DFT results

Calculations on SbTe3 [P4/mmm, no. 123] with r2SCAN+rVV10 yield an elastic constant (C11) of 71.8 GPa, an elastic constant (C12) of 69.1 GPa, an elastic constant (C13) of 31.4 GPa, an elastic constant (C33) of 113 GPa, an elastic constant (C44) of 3.4 GPa and an elastic constant (C66) of 40.4 GPa. Calculations on YCr2Si2C [P4/mmm, no. 123] with r²SCAN yield a volume of 13.9 Å³/atom. With r2SCAN+rVV10, we obtain for C6H16Br4N2Pb [P21/c, no. 14] a calculated band gap of 2.94 eV. Calculations on Ta2PdPt9 [P4/mmm, no. 123] with r²SCAN yield a nearest neighbours (Ta–Pt) of 2.68 Å, a nearest neighbours (Pt–Pt) of 2.77 Å and a nearest neighbours (Pd–Pt) of 2.80 Å. With r²SCAN, we obtain for YFe6Sn6 [P6/mmm, no. 191] a nearest neighbours (Fe–Fe) of 2.71 Å, a nearest neighbours (Fe–Sn) of 2.71 Å and a nearest neighbours (Y–Sn) of 3.02 Å. With r²SCAN, we obtain for LiTl(SeO4)2 [C2/m, no. 12] an energy above hull of 0.0 meV/atom, a cohesive energy of 3.56 eV/atom, a density of 5.17 g/cm³ and a formation energy with spin-orbit coupling of -0.929 eV/atom. With r2SCAN+U, we obtain for SrCe3Ti4O12 [Pm, no. 6] a mean Bader basin volume (Sr) of 15.5 Å³, a mean Bader basin volume (Ce) of 17.0 Å³, a mean Bader basin volume (Ti) of 7.4 Å³ and a mean Bader basin volume (O) of 12.5 Å³. Calculations on Y4Co3Zn [Pmm2, no. 25] with r²SCAN yield an electrons per atom (filled shells, Y 4d) of 2.2, a band centre from the Fermi level (filled shells, Y 4d) of -1.71 eV, an electrons per atom (filled shells, Co 3d) of 7.9, a band centre from the Fermi level (filled shells, Co 3d) of -2.14 eV, an electrons per atom (filled shells, Zn 3d) of 9.9 and a band centre from the Fermi level (filled shells, Zn 3d) of -7.37 eV. Calculations on LaY2Se3 [P-3m1, no. 164] with r2SCAN+rVV10 yield a states at the Fermi level of 0.53 per eV per atom. With r²SCAN, we obtain for ScAl2Si [I4/mmm, no. 139] a nearest neighbours (Al–Al) of 2.72 Å and a nearest neighbours (Sc–Si) of 2.72 Å. Calculations on CaRh2Al2 [P4/nmm, no. 129] with r²SCAN yield an absorption of a small sphere in water (400 to 700 nm) of 20 μm²/μm³ and an absorption of a small sphere in water (700 to 1350 nm) of 5.1 μm²/μm³. Calculations on C18H14F4N2O2 [P-1, no. 2] with r2SCAN+rVV10 yield an electrons per atom (filled shells, N 2p) of 3.6, a band centre from the valence band top (filled shells, N 2p) of -4.76 eV, an electrons per atom (filled shells, F 2p) of 5.2 and a band centre from the valence band top (filled shells, F 2p) of -6.79 eV.